Computed values

Q: What does r2SCAN on HSE06 geometries give for the Ir_In defect in bixbyite In2O3 (charge +2, spin 1, on the In site with 6 O at a mean 2.18 Å, about Ci symmetry)?
A: The net spin on all the In atoms is 0.05 electrons, the net spin on all the Ir atoms is 1.15 electrons and the net spin on all the O atoms is 0.80 electrons.

Q: What does PBEsol on HSE06 geometries give for Pt on In's site in zinc-blende InP (F-43m) (charge +1, spin 1, about Cs symmetry) (remark: the ground state is unsure)?
A: The net spin on all the In atoms is 0.32 electrons, the net spin on all the P atoms is 1.20 electrons and the net spin on all the Pt atoms is 0.48 electrons.

Task: estimate the r2SCAN on HSE06 geometries result for the In_Sn–Nb_Sn complex in rutile SnO2 (charge +1, spin 1/2, about Cs symmetry).
Answer: net spin on all the In atoms -0.01 electrons, net spin on all the Nb atoms 0.00 electrons, net spin on all the O atoms 1.03 electrons and net spin on all the Sn atoms -0.03 electrons